Relaxed structures from a DFT study of the aqueous oxidation of the Si-Ge bond of Si(GeH3)(OH)F-GeH3 (a cluster model of SiGe) by peracetic acid; 3 further explicit waters, multistep oxidation

They can include metastable forms and fragments. Learned potentials proposed many of the starting structures.

The reactants' complex (2 C, 1 F, 2 Ge, 17 H, 7 O and 1 Si atoms, singlet), relaxed in B3LYP-D4 in a continuum of water:
30
pbc="F F F"
O 0.329 -1.621 1.503
Si 0.613 -2.001 -0.071
F 0.743 -3.64 -0.152
Ge -1.265 -1.506 -1.484
Ge 2.789 -1.186 -0.664
O -0.026 2.162 1.043
O 0.467 1.662 -0.206
C -0.133 2.253 -1.259
C 0.455 1.747 -2.543
O -1.004 3.089 -1.146
O 1.342 0.645 2.64
O -2.158 -1.41 2.261
O -2.636 1.103 1.348
H 0.539 1.601 1.682
H -1.817 -0.09 -1.254
H -2.39 -2.523 -1.198
H -0.856 -1.641 -2.965
H 3.853 -2.192 -0.173
H 2.913 -1.059 -2.194
H 3.076 0.184 -0.027
H -2.974 0.996 0.446
H -0.356 1.606 -3.27
H 1.008 0.811 -2.401
H 1.141 2.518 -2.928
H 1.077 -0.237 2.284
H 2.294 0.713 2.468
H -2.275 -1.415 3.223
H -0.626 -1.581 1.836
H -2.381 -0.486 1.97
H -1.744 1.498 1.229

The products' complex (2 C, 1 F, 2 Ge, 17 H, 7 O and 1 Si atoms, singlet), relaxed in B3LYP-D4 in a continuum of water:
30
pbc="F F F"
O 1.654 -2.012 0.426
Si 1.353 -1.276 -0.993
F 2.645 -1.695 -1.894
Ge -0.59 -2.067 -2.134
Ge 1.138 1.799 -1.912
O 1.399 0.342 -0.817
O -1.246 1.62 1.145
C -1.923 0.734 0.448
C -2.739 1.326 -0.664
O -1.88 -0.478 0.67
O 0.38 0.779 2.976
O 2.647 1.244 1.519
O -0.233 -1.837 2.307
H 0.967 -2.002 1.149
H -1.383 -3.027 -1.229
H -0.168 -2.84 -3.401
H -1.508 -0.909 -2.56
H 2.524 2.133 -2.476
H 0.591 2.873 -0.971
H 0.142 1.354 -2.988
H 2.279 0.902 0.674
H -2.055 1.597 -1.484
H -3.239 2.245 -0.329
H -3.469 0.597 -1.035
H -0.642 1.214 1.867
H 0.273 -0.196 2.984
H 1.256 0.934 2.54
H 3.396 0.663 1.718
H -0.938 -1.388 1.774
H -0.633 -2.631 2.692

An intermediate (2 C, 1 F, 2 Ge, 17 H, 7 O and 1 Si atoms, singlet), relaxed in B3LYP-D4 in a continuum of water:
30
pbc="F F F"
O -1.743 -0.189 1.256
Si -1.858 0 -0.439
F -3.592 -0.105 -0.356
Ge -1.712 -2.022 -1.727
Ge -2.043 2.198 -1.423
O -0.055 0.342 -0.521
O 0.726 -0.757 0.043
C 1.928 -0.928 -0.525
C 2.282 -0.134 -1.736
O 2.652 -1.745 0.032
O 0.23 0.341 2.798
O 1.856 -1.661 2.767
O 1.139 2.124 1.183
H -2.589 -0.362 1.696
H -2.808 -2.075 -2.82
H -0.36 -2.222 -2.452
H -1.932 -3.28 -0.848
H -2.899 3.109 -0.509
H -2.793 2.113 -2.775
H -0.721 2.953 -1.696
H 0.713 2.992 1.263
H 1.509 -0.259 -2.507
H 3.26 -0.461 -2.106
H 2.315 0.935 -1.475
H -0.577 0.073 2.222
H 0.892 -0.443 2.792
H 2.643 -1.531 3.32
H 2.194 -1.79 1.853
H 0.656 1.106 2.264
H 0.69 1.677 0.426

An intermediate (2 C, 1 F, 2 Ge, 17 H, 7 O and 1 Si atoms, singlet), relaxed in B3LYP-D4 in a continuum of water:
30
pbc="F F F"
O -1.153 0.024 1.1
Si -1.192 0.273 -0.642
F -2.912 0.268 -0.527
Ge -1.182 -1.746 -1.937
Ge -1.215 2.525 -1.497
O 0.616 0.472 -0.629
O 1.303 -0.736 -0.192
C 2.396 -1.005 -0.936
C 3.025 -2.291 -0.486
O 2.782 -0.301 -1.846
O 0.682 0.697 2.686
O -3.282 -0.204 2.53
O 2.046 2.236 0.932
H -2.016 -0.077 1.635
H -1.415 -2.985 -1.039
H -2.33 -1.736 -2.973
H 0.131 -1.988 -2.714
H -1.993 3.439 -0.521
H -1.981 2.556 -2.84
H 0.164 3.173 -1.741
H 1.548 1.748 0.236
H 2.729 -3.076 -1.201
H 2.696 -2.581 0.519
H 4.118 -2.186 -0.52
H -0.358 0.275 1.732
H 1.263 1.31 2.161
H -3.368 -1.095 2.91
H -4.079 -0.087 1.988
H 1.249 -0.051 2.932
H 1.726 3.149 0.878

A reactant or product on its own (1 F, 2 Ge, 7 H, 2 O and 1 Si atoms, singlet), relaxed in B3LYP-D4 in a continuum of water:
13
pbc="F F F"
O -2.243 -0.914 -0.77
Si -0.74 -0.251 -0.758
F -0.294 -0.073 -2.318
Ge -0.63 1.908 0.241
O 0.213 -1.355 -0.079
Ge 1.85 -1.49 0.725
H -2.977 -0.41 -1.155
H 0.775 2.51 0.053
H -0.925 1.803 1.749
H -1.663 2.853 -0.402
H 1.638 -2.536 1.822
H 2.814 -1.952 -0.374
H 2.182 -0.094 1.268
